Calculated properties

Formula	Symmetry	Case	Theory	Recoil atom displacement after 37.17 fs [Å]	Recoil atom displacement after 57.37 fs [Å]	Recoil atom displacement after 85.28 fs [Å]
cubic Si (silicon)	Fd-3m	Si primary knock-on atom (PKA), bonded to 4 Si, 144-atom cell at 0 K, kicked along [-0.33 -0.95 -1], 49° from pointing at a bonded neighbour, on a line that passes 0.9 Å from the Si atom 3.7 Å ahead, one trajectory after a recoil of 11.9 eV	r2SCAN molecular dynamics	2.50	3.19	3.71